Computed values

interfacial O vacancy in the SiO2/Si(001) model 2, 1.4 Å into the Si from interface 1, total charge 0, reaction: Si-Si + HF → Si-F + H-Si; HISS + transition-state theory with a kT/h prefactor (remark: one path at one site in one model; may include a change elsewhere in the stack; not checked against measurements); log10 k_f (k_f in s⁻¹, ZPE-corrected) at 125 °C -7.0; log10 k_f (k_f in s⁻¹, ZPE-corrected) at 400 °C 1.3; log10 of the ZPE-corrected reverse rate constant in s⁻¹ at 125 °C -13.3; log10 of the ZPE-corrected reverse rate constant in s⁻¹ at 400 °C -2.4
V_O near the SiO2/Si0.75Ge0.25(001) interface, Si0.75Ge0.25 strained to Si, 0.1 Å into the amorphous SiO2 from interface 1, total charge 0, reaction: Si-Si + H2 → Si-H + H-Si; HISS + transition-state theory with a kT/h prefactor (remark: one path at one site in one model; not checked against measurements); log10 k_f (k_f in s⁻¹, ZPE-corrected) at 125 °C -16.0; log10 k_f (k_f in s⁻¹, ZPE-corrected) at 400 °C -3.9; log10 of the ZPE-corrected reverse rate constant in s⁻¹ at 125 °C -24.6; log10 of the ZPE-corrected reverse rate constant in s⁻¹ at 400 °C -9.0
a Si dangling bond (backed by two Ge and one Si) near the interface of HfO2/SiO2 on Si0.75Ge0.25(001) strained to Si, 0.6 Å into the Si0.75Ge0.25 from interface 4, the lower (001) face of Si0.75Ge0.25 against SiO2, total charge 0, reaction: Si• + NH3 → Si-NH2 + H; r2SCAN + transition-state theory with a kT/h prefactor (remark: one path at one site in one model; the bonds that change differ from those named; the released atom ends up bonded, not free; not checked against measurements); log10 k_f (k_f in s⁻¹, ZPE-corrected) at 125 °C 0.1; log10 k_f (k_f in s⁻¹, ZPE-corrected) at 400 °C 5.6; log10 of the ZPE-corrected reverse rate constant in s⁻¹ at 125 °C 8.1; log10 of the ZPE-corrected reverse rate constant in s⁻¹ at 400 °C 10.3
near-interface Si dangling bond (back bonds: 2 Si, 1 O) in a HfO2/SiO2/Si(001) stack, 0.6 Å into the Si from interface 1, the upper (001) face of Si against SiO2, total charge 0, reaction: Si-H + HCl → Si-Cl + H2; RPBE + transition-state theory with a kT/h prefactor (remark: one path at one site in one model; not checked against measurements); log10 k_f (k_f in s⁻¹, ZPE-corrected) at 125 °C -22.8; log10 k_f (k_f in s⁻¹, ZPE-corrected) at 400 °C -8.0
Si dangling bond (three O back bonds) near the interface of SiO2 with the polar faces of 4H-SiC, 4.6 Å into the amorphous SiO2 from interface 1, the Si face, (0001), of 4H-SiC against SiO2, total charge 0, reaction: Si-H → bare Si + H on a nearby anion; HISS + transition-state theory with a kT/h prefactor (remark: one path at one site in one model; the same calculation in HSE06 missed its lab check); log10 k_f (k_f in s⁻¹, ZPE-corrected) at 125 °C -36.9; log10 k_f (k_f in s⁻¹, ZPE-corrected) at 400 °C -16.3; log10 of the ZPE-corrected reverse rate constant in s⁻¹ at 125 °C -4.2; log10 of the ZPE-corrected reverse rate constant in s⁻¹ at 400 °C 3.0
missing O atom near the interface of amorphous SiO2 with amorphous InGaZnO4, atomistic model 2, 6.6 Å into the amorphous InGaZnO4 from interface 1, total charge +2, reaction: H in the O vacancy + H on a nearby anion → the vacancy + H2; HSE06 + transition-state theory with a kT/h prefactor (remark: one path at one site in one model; the reactants have a lower arrangement; not checked against measurements); log10 k_f (k_f in s⁻¹, ZPE-corrected) at 125 °C -4.2; log10 k_f (k_f in s⁻¹, ZPE-corrected) at 400 °C 3.0
Ga DB (As_2O back-bonded) near Al2O3/In0.5Ga0.5As(001) with cation termination, 0.5 Å into the In0.5Ga0.5As from interface 1, the upper cation-terminated (001) face of In0.5Ga0.5As against Al2O3, total charge 0, reaction: Ga• + H2 → Ga-H + H; HISS + transition-state theory with a kT/h prefactor (remark: one path at one site in one model; the released atom ends up bonded, not free; not checked against measurements); log10 k_f (k_f in s⁻¹, ZPE-corrected) at 125 °C 1.9; log10 k_f (k_f in s⁻¹, ZPE-corrected) at 400 °C 6.6
a regular Ga-O bond near the interface of amorphous HfO2 on amorphous InGa3Zn2O8, 2.2 Å into the amorphous InGa3Zn2O8 from interface 1, total charge 0, reaction: Ga-O + NH3 → Ga-NH2 + H-O; HSE06 + transition-state theory with a kT/h prefactor (remark: one path at one site in one model; an end point may not be fully relaxed; more than one step, with one saddle converged; not checked against measurements); log10 k_f (k_f in s⁻¹, ZPE-corrected) at 125 °C -0.9; log10 k_f (k_f in s⁻¹, ZPE-corrected) at 400 °C 5.0
a Si dangling bond (backed by two N and one O) near the interface of Si4O5N2 on Si(001), 1.9 Å into the amorphous Si4O5N2 from interface 1, total charge 0, reaction: Si-H + HF → Si-F + H2; HSE06 + transition-state theory with a kT/h prefactor (remark: one path at one site in one model; not checked against measurements); log10 k_f (k_f in s⁻¹, ZPE-corrected) at 125 °C -7.7; log10 k_f (k_f in s⁻¹, ZPE-corrected) at 400 °C 0.9; log10 of the ZPE-corrected reverse rate constant in s⁻¹ at 125 °C -22.1; log10 of the ZPE-corrected reverse rate constant in s⁻¹ at 400 °C -7.6
a Ge dangling bond (backed by two Ge and one O) near the interface of GeO2 on Ge(001), 0.9 Å into the Ge from interface 1, total charge +1, reaction: Ge-H → bare Ge + H in a nearby bond; r2SCAN + transition-state theory with a kT/h prefactor (remark: one path at one site in one model; more than one step, with one saddle converged; a carrier stays in the bands, so the reacting atoms have another charge; not checked against measurements); log10 k_f (k_f in s⁻¹, ZPE-corrected) at 125 °C -9.0; log10 k_f (k_f in s⁻¹, ZPE-corrected) at 400 °C 0.2; log10 of the ZPE-corrected reverse rate constant in s⁻¹ at 125 °C 6.3; log10 of the ZPE-corrected reverse rate constant in s⁻¹ at 400 °C 9.3
normal O site near the interface of an amorphous Al2O3 film on amorphous InGaZnO4, 0.6 Å into the amorphous Al2O3 from interface 1, total charge +1, reaction: O-H → H on another O, sought towards the channel's middle; HISS + transition-state theory with a kT/h prefactor (remark: one path at one site in one model; not checked against measurements); log10 k_f (k_f in s⁻¹, ZPE-corrected) at 125 °C 7.1; log10 k_f (k_f in s⁻¹, ZPE-corrected) at 400 °C 9.7; log10 of the ZPE-corrected reverse rate constant in s⁻¹ at 125 °C -6.6; log10 of the ZPE-corrected reverse rate constant in s⁻¹ at 400 °C 1.6
threefold-coordinated As atom (two Ga neighbors, one Al neighbor, one dangling bond) near the Al2O3/As-terminated GaAs(001) interface, 1.0 Å into the GaAs from interface 2, the lower As-terminated (001) face of GaAs against Al2O3, total charge 0, reaction: among the atoms of As• + HF, a step that breaks As-H and Al-F and forms As-H and Al-F; r2SCAN + transition-state theory with a kT/h prefactor (remark: one path at one site in one model; a more direct path may be much lower; an end point may not be fully relaxed; more than one step, with one saddle converged; not checked against measurements); log10 k_f (k_f in s⁻¹, ZPE-corrected) at 125 °C -11.7; log10 k_f (k_f in s⁻¹, ZPE-corrected) at 400 °C -1.4; log10 of the ZPE-corrected reverse rate constant in s⁻¹ at 125 °C 2.5; log10 of the ZPE-corrected reverse rate constant in s⁻¹ at 400 °C 7.0
regular network Si-O bond near the interface of a-SiO2 with an a-HfO2 overlayer, 1.3 Å into the amorphous SiO2 from interface 1, total charge 0, reaction: Si-O + H2O → Si-OH + H-O; HISS + transition-state theory with a kT/h prefactor (remark: one path at one site in one model; not checked against measurements); log10 k_f (k_f in s⁻¹, ZPE-corrected) at 125 °C -36.5; log10 k_f (k_f in s⁻¹, ZPE-corrected) at 400 °C -16.1; log10 of the ZPE-corrected reverse rate constant in s⁻¹ at 125 °C 0.2; log10 of the ZPE-corrected reverse rate constant in s⁻¹ at 400 °C 5.6
regular network In-O bond near the interface of a-InGaZn4O7 with an a-Al2O3 overlayer, 2.0 Å into the amorphous InGaZn4O7 from interface 2, total charge 0, reaction: In-O + H2 → In-H + H-O; HISS + transition-state theory with a kT/h prefactor (remark: one path at one site in one model; not checked against measurements); log10 k_f (k_f in s⁻¹, ZPE-corrected) at 125 °C 5.1; log10 k_f (k_f in s⁻¹, ZPE-corrected) at 400 °C 8.5; log10 of the ZPE-corrected reverse rate constant in s⁻¹ at 125 °C 4.9; log10 of the ZPE-corrected reverse rate constant in s⁻¹ at 400 °C 8.4
a-Al2O3/a-In3GaZn2O8 interface with a nearby oxygen vacancy, 0.6 Å into the amorphous In3GaZn2O8 from interface 2, total charge +1, reaction: H in the O vacancy → the vacancy + H on a nearby anion; HSE06 + transition-state theory with a kT/h prefactor (remark: one path at one site in one model; not checked against measurements); log10 k_f (k_f in s⁻¹, ZPE-corrected) at 125 °C -6.1; log10 k_f (k_f in s⁻¹, ZPE-corrected) at 400 °C 1.9